Q: What does r2SCAN+rVV10 shifted to the HSE06 gap give for C7H9N3S (P21/c)?
A: The static refractive index n(0) is 1.81, the electronic contribution to the dielectric constant is 3.29, the refractive index at a wavelength of 589 nm is 1.86, the optical anisotropy Δn in the long-wavelength limit is 0.284, the birefringence (λ = 589 nm) is 0.318 and the Abbe number is 23.